Simulation summary

Q: What does DFT-r2SCAN give for Rh-site Zn at the [11̄0] symmetric tilt Σ3 (111) grain boundary in CsCl-type RhAl (one solute atom per 0.61 nm²) (remark: not checked against measurements; the solute relaxes over 1 Å off that site)?
A: The segregation energy from a substitutional site in bulk RhAl (negative if bound) (most stable site) is -1.32 eV.